Computed values

GeW$_9$O$_{30}$ (P$\bar{1}$)
functional: r2SCAN+U
density: 6.91 g/cm3
decomposition energy (negative if stable): 74 meV/atom

Be$_9$C$_3$N$_2$ (I$\bar{4}$m2)
functional: r²SCAN
density: 2.54 g/cm3
decomposition energy (negative if stable): 72 meV/atom
cohesive energy: 5.31 eV/atom

Fe$_{13}$Ga$_3$ (Amm2)
functional: r²SCAN
density: 8.02 g/cm3
decomposition energy (negative if stable): 15 meV/atom
cohesive energy: 4.41 eV/atom
electronic density of states at the Fermi level N(E$_F$): 0.57 per eV per atom

C15 ZrZn$_2$ (Fd$\bar{3}$m)
functional: r²SCAN
density: 7.42 g/cm3
decomposition energy (negative if stable): -52 meV/atom
cohesive energy: 3.25 eV/atom
electronic density of states at the Fermi level N(E$_F$): 0.44 per eV per atom
measured: density = 7.16 g/cm³ (cubic)